First-principles data

CaY5Ag3 (space group Amm2) was studied in PBEsol, where its energy of formation equals -0.2 eV per atom.
FeIr3 (space group P4/mmm) was studied in PBEsol+DMFT, where its largest lasting moment of a d shell in the paramagnet equals 0.882 μB and its largest instantaneous moment of a d shell equals 2.059 μB.
Within PBEsol, Sr$_5$PbTe$_6$ (space group P$\bar{3}$1m) is found to have a volume of 36 Å³ per atom.
Within TASK, MgAl$_2$O$_4$ (space group I4$_1$/amd) is found to have a theoretical widest gap near the Fermi level of 7.930 eV and a theoretical gap between filled and empty levels of 7.930 eV.
Nb$_3$MoRu (space group Cmcm) was studied in PBEsol, where its lowest optical phonon at the zone centre (negative if imaginary) equals 119.4 cm⁻¹.
Within HSE06, the point defect Ga$_{Ti}$ in Ti$_3$Se$_4$ (space group P6$_3$/m) (8.33% Ga) is found to have a density of states within about 0.4 eV of the Fermi level of 0.346 states/eV per atom.
Within LDA, a 2D sheet of ScOCl (space group Pmmn) (3 layers) is found to have a mean electron mass of 1.15 electron masses.
Mg$_2$Er (space group P6$_3$/mmc) was studied in r²SCAN, where its net moment equals 0.9 μB per atom.
The point defect Cd$_{Mn}$ in full-Heusler MnCo$_2$Si (12.5% Cd) was studied in PBEsol+DMFT, where its largest lasting moment of a d shell in the paramagnet equals 3.321 μB and its largest instantaneous moment of a d shell equals 3.520 μB.
Fe2Pd5Pt (space group I4/mmm) was studied in EAM (force field), where its bulk modulus equals 196 GPa.
Within LDA, the point defect Sb$_{Te}$ in Ca$_4$BiTe$_2$Br (space group I4/mmm) (1 in 10) is found to have a theoretical widest gap near the Fermi level of 0.835 eV and a theoretical gap between filled and empty levels of 0.000 eV.
Within HISS+SOC, the (110) surface of BaSn$_2$O$_3$ (space group C2/c) (15.0 Å film) is found to have an electron affinity of 3.0 eV.
Within r2SCAN+D3(BJ), the point defect Ta$_{V}$ in VAl$_4$O$_7$ (space group Cmcm) (1 in 4) is found to have a theoretical widest gap near the Fermi level of 0.320 eV and a theoretical gap between filled and empty levels of 0.249 eV.
Within r²SCAN, the point defect Li$_{Co}$ (next to 3 B) in Cr23C6-type Co$_{23}$B$_6$ (1 in 23) is found to have a substitution energy of 0.7 eV.
Within r²SCAN, the point defect Mn$_{Ti}$ in Ti$_2$NbSi$_2$ (space group P4/mbm) (1 in 12) is found to have a density of states within about 0.4 eV of the Fermi level of 0.485 states/eV per atom, a spin polarisation near the Fermi level of 6.30 %, a net spin moment of the cell of 2.488 μB and a largest spin moment on one atom of 3.256 μB.
Within PBEsol, the (100) surface of CaAl$_2$Te$_4$ (space group P4/nbm) (8.0 Å film) is found to have an ionization potential of 5.7 eV.